DFT results

Calculations on Ta<sub>2</sub>N in P-3m1 (r2SCAN structure) with LAK + Boltzmann transport with a constant mean free path (remark: the same calculation in r2SCAN missed its lab check) yield a low-field Hall coefficient R<sub>0</sub> for H ∥ a at T = 295 K of -0.643 ×10⁻¹⁰ m³/C, a low-field ordinary Hall coefficient R<sub>H</sub> at 295 K for B ∥ c of -1.69 ×10⁻¹⁰ m³/C and an ordinary Hall coefficient R<sub>0</sub> in the weak-field limit at 295 K, averaged over directions (negative for electron-like carriers) of -0.993 ×10⁻¹⁰ m³/C. Calculations on YRhSn in P-62m (r2SCAN structure) with LAK + Boltzmann transport with a constant relaxation time (remark: the same calculation in r2SCAN missed its lab check on Hall coefficients for a constant mean free path; a component's sign depends on the scattering that is assumed; so anisotropic that a polycrystal's value can lie far from the mean) yield a low-field Hall coefficient R<sub>0</sub> for H ∥ a at T = 295 K of 1.43 ×10⁻¹⁰ m³/C, a low-field ordinary Hall coefficient R<sub>H</sub> at 295 K for B ∥ c of 12.5 ×10⁻¹⁰ m³/C and an ordinary Hall coefficient R<sub>0</sub> in the weak-field limit at 295 K, averaged over directions (negative for electron-like carriers) of 5.12 ×10⁻¹⁰ m³/C. With r2SCAN with spin–orbit coupling + Boltzmann transport with a constant relaxation time, we obtain for α-Pd<sub>3</sub>Mg (r2SCAN structure) (remark: the same calculation in r2SCAN missed its lab check on Hall coefficients for a constant mean free path; the mean Hall coefficient's sign depends on the scattering that is assumed) a low-field Hall coefficient R<sub>0</sub> for H ∥ a at T = 295 K of -2.62 ×10⁻¹⁰ m³/C, a low-field ordinary Hall coefficient R<sub>H</sub> at 295 K for B ∥ c of -3.01 ×10⁻¹⁰ m³/C and an ordinary Hall coefficient R<sub>0</sub> in the weak-field limit at 295 K, averaged over directions (negative for electron-like carriers) of -2.75 ×10⁻¹⁰ m³/C. Calculations on Rh<sub>2</sub>LaP<sub>2</sub> in P4/nmm (r2SCAN structure) with r2SCAN + Boltzmann transport with a constant mean free path (remark: this method missed its lab check; so anisotropic that a polycrystal's value can lie far from the mean) yield a low-field Hall coefficient R<sub>0</sub> for H ∥ a at T = 295 K of 5.22 ×10⁻¹⁰ m³/C, a low-field ordinary Hall coefficient R<sub>H</sub> at 295 K for B ∥ c of 3.58 ×10⁻¹⁰ m³/C and an ordinary Hall coefficient R<sub>0</sub> in the weak-field limit at 295 K, averaged over directions (negative for electron-like carriers) of 4.67 ×10⁻¹⁰ m³/C.